Calculated properties

- clean (0001) facet of Ru, RuO4 adsorbed on a full inhibitor layer of benzaldehyde (bound by benzaldehyde → C7H5O* + ½ H2; 2.5 per nm²), less one molecule per cell,, 1.57 nm² cell, gas at 10 Pa: transition-state theory on optB88-vdW//r2SCAN+rVV10 (remark: not checked against measurements; the adsorbed precursor has a lower state, perhaps behind a barrier; with estimated vibrations) lg θ<sub>eq</sub> for molecular adsorption at 250 °C, with no reactions considered 0.0
- amorphous InGaZnO_x (In/Ga/Zn molar ratio 3/1/2), O atom (bonded to 2 In and 1 Ga at 1.82 to 2.04 Å), defect-free, quenched sample 3: HSE06 on r2SCAN geometries (remark: such values missed their lab check; a learned potential made the glass) ¹⁷O C_Q 5.78 MHz
- the reaction SiFN(CH3)2* → SiN(CH3)2* + F* on Ni-terminated δ-Ni2Si(100) (axes b < a < c): rev-vdW-DF2 Si-F bond length in the transition state (breaking bond) 2.38 Å, absolute value of the transition-state imaginary frequency, frozen slab 136 1/cm, net Bader charge of the adsorbate at the transition state -0.31 e, ZPE(TS) − ZPE(reactant state) -0.04 eV
- B at a subsurface interstitial site of Ta(110), 1.6 B atoms/nm², most stable site up to 2.15 Å deep: rev-vdW-DF2 lowest of the three vibrational frequencies of B (host atoms fixed) 575 1/cm, frequency ν of the second stiffest of the three localized B modes with the host held fixed 578 1/cm, highest of the three vibrational frequencies of B (host atoms fixed) 789 1/cm
- 4H-SiC, O in an interstitial position (O<sub>i</sub>), 4H polytype, charge -1, spin 1/2, about Cs symmetry, nucleus: Si with 4 C at 1.87 to 1.89 Å, 2.73 Å from the atom with the most spin, mean of 2 alike: DD-PBE0 on HSE06 geometries (remark: this charge is never the stable one; probably depends on the cell's size) N↑ − N↓ in the atom's Voronoi cell 0.053 electrons
- gaseous Si3H8, name: trisilane: ωB97X-D3(BJ) Si(center)–H(ligand) distance 1.487 Å, Si-Si distance (center to ligand) 2.329 Å, H-Si-H angle (at the central atom) 108 degrees, H-Si-Si angle (at the central atom) 110 degrees, Si-Si-Si angle (at the central atom) 110 degrees
- gas-phase dissociation C6H5Cl → Ph + Cl, parent molecule: chlorobenzene: PBE0-D3(BJ)//ωB97X-D3(BJ) (remark: not checked against measurements) D_0 4.14 eV
- wurtzite GaN doped with 33.3% In on the cation sites, (0001) film at -2% biaxial strain, one quasi-random Ga32In16N48 cell, lowest unconstrained path found for polarization reversal in 48 formula units: DFT-LDA (remark: not checked against measurements) ferroelectric switching barrier 120.7 meV per formula unit
- a free-standing (101) film of 16 cation layers cut from polar orthorhombic (Pca21) ZrO2, polar axis c, bare, faces named by its polarization as cut: r2SCAN+rVV10 (remark: this method missed its lab check; the film left that phase as it relaxed, and what it became depends on the search) relaxation of the metal-layer spacing d_13,14 compared with the bulk crystal (first layer on the positive side of the polarization) -3.9 %, relaxation of the metal-layer spacing d_14,15 compared with the bulk crystal (first layer on the positive side of the polarization) 12.2 %, relaxation of the metal-layer spacing d_15,16 compared with the bulk crystal (first layer on the positive side of the polarization) -18.1 %
- tetragonal Al<sub>3</sub>Ti [#139], unsupported (112) film with a thickness of 1.14 nm, made, D022 structure, 5 atomic layers: PBEsol on rescaled r2SCAN geometries (remark: this method missed its lab check on elements' work functions) Φ 4.19 eV
- gas-phase dissociative electron attachment e⁻ + SiMe2(iBu) → SiMe(iBu)⁻ + CH3: ωB97M-V//ωB97X-D3(BJ) (remark: not checked against measurements) 0 K thermochemical threshold energy 2.15 eV
- reaction in water of the OH⁻ anion with the silicon nitride model compound Si(NH<sub>2</sub>)F<sub>2</sub>-NHSiH<sub>3</sub> to break the Si–N bond, 3 further explicit waters, etchant at 1 mol/L, associative path: PBE0-D3(BJ)/SMD//B3LYP-D4 (remark: this method missed its lab check) reactant-complex free energy at 25 °C, referenced to the free reactants 24.4 kJ/mol, ΔG‡(TS1) vs. separated reactants (Si–O formation + H transfer, 25 °C) 45.3 kJ/mol, ΔG of the first intermediate (adduct) vs. separated reactants at 25 °C -36.9 kJ/mol, free energy of the hydrogen-transfer transition state TS2 with respect to the isolated reactants at 25 °C 7.6 kJ/mol, G(INT2, adduct) − G(separated reactants) at 25 °C 7.9 kJ/mol, ΔG(TS3, Si–N cleavage + H transfer) vs. separated reactants at 25 °C 9.3 kJ/mol